First-principles data

Formula, Space group, System, Theory, Remark, Result, observed
Be2Ge5N8, P21/m, -, PBEsol, -, formation enthalpy -0.4 eV/atom, -
Ge3N4, Pmn21, -, HSE06, -, calculated minimum vertical gap between the valence and conduction bands 3.17 eV, -
Ni4Co, I4/m, transition: Curie, "r2SCAN linear response, Monte Carlo", -, TC (linear response) 1312 K, -
SF7B, P63mc, -, r2SCAN+D3, -, formation enthalpy -2.3 eV/atom, "SF7B (phase not stated): formation enthalpy = -2025 kJ/mol, or -2.332 eV/atom (298 K)"
Y2Sr9O12, P-3m1, gap: G0W0, "the Bethe-Salpeter equation (on r2SCAN's bands, from G0W0's gap)", -, calculated excitation energy of the lowest bright exciton (using the G0W0 quasiparticle gap) 5.27 eV, -
SnAlF5, P212121, -, r2SCAN, -, calculated minimum vertical gap between the valence and conduction bands 5.21 eV, -
InAuZn2Te4(110) surface, I-4, -, r2SCAN, may be polar, surface energy per unit area 0.3 J/m2, -
VAgO3, Fmmm, -, r2SCAN, -, formation enthalpy -1.8 eV/atom, -
GaScSr2O5, Ima2, temperature: 300, "Boltzmann equation in PET-MAD, on a structure that the potential relaxed and DFT didn't", -, "average κL at 300 K (MLIP, BTE) 2.82 W/(m K); κph at 300 K along the most thermally conductive direction, from the BTE using a machine learning potential (MLP) 2.96 W/(m K); smallest eigenvalue of κ_lat (ML potential, phonon BTE, T = 300 K) 2.59 W/(m K); highest-to-lowest directional ratio of lattice thermal conductivity κl at 300 K obtained by solving the BTE with a machine learning potential (MLP) 1.14; average isotopically pure lattice thermal conductivity at 300 K (BTE, machine-learning potential) 2.83 W/(m K); MLIP-BTE average phonon linewidth normalized by frequency at 300 K 3.30 %", -
In4As2Se9, P31m, -, r2SCAN+rVV10, -, rigidity modulus 19 GPa; modulus of elasticity 48 GPa, -
Sn11GeSe24, P-3m1, -, r2SCAN, -, volume per atom 27 Å3/atom, -
Ru2TiSc(331) surface, Fm-3m, -, PBEsol, -, work function Φ 3.9 eV, -
Cu2CdSnTe3S, Cm, -, r2SCAN+rVV10, -, formation enthalpy -0.3 eV/atom, -
BiMg3Sb5, I212121, "temperature: 900, carriers: electrons, doping: 19", "AMSET, without screening, in r2SCAN with spin-orbit coupling", -, "electron mobility at 900 K (AMSET) 58 cm²/Vs; n-type Seebeck coefficient S (10¹⁹ cm⁻³, 900 K, AMSET) -436 μV K⁻¹; maximum n-type power factor at 900 K (AMSET) 44.3 μW/(cm K²)", -
Ti5Ge2Si, I4/mcm, -, r2SCAN, -, magnetic moment 0.0 Bohr magnetons per atom, -
Na3Ca4(PO4)3(TeO3), P63, -, r2SCAN+rVV10, -, volume per atom 13 Å3/atom, -
SnBaSeS2, Pnma, -, HSE06+D3, -, formation enthalpy -1.4 eV/atom, -
β-FeNaO2, -, -, PBEsol+U, -, optical dielectric constant 4.30; wavenumber of the softest optical phonon 97 cm^-1; max. Gamma-point phonon frequency (incl. LO/TO splitting) 719 cm^-1; dielectric factor 1/ε∞ − 1/ε0 in the Fröhlich coupling 0.104, -
Pd3Se4, C2/m, -, isotropic Eliashberg theory in r2SCAN, -, r2SCAN superconducting transition temperature from isotropic Eliashberg theory 0.7 K, -
Y3LaBaSi3O13, P21, -, r2SCAN, -, volume per atom 13 Å3/atom, -
Pt6Sr4O19, I23, -, PBEsol, -, formation enthalpy -1.3 eV/atom, -
Mg3GeTe, P3m1, -, "HSE06 with spin-orbit coupling where it matters, over all directions", -, CBM effective mass 0.28 m_e, -
Sc4Zr3O12, P-1, -, HSE06, -, calculated minimum vertical gap between the valence and conduction bands 5.87 eV; calculated band gap in the presence of spin-orbit coupling 5.82 eV, -
FeTe, I-4m2, -, r2SCAN+rVV10, -, rigidity modulus 13 GPa; modulus of elasticity 35 GPa, -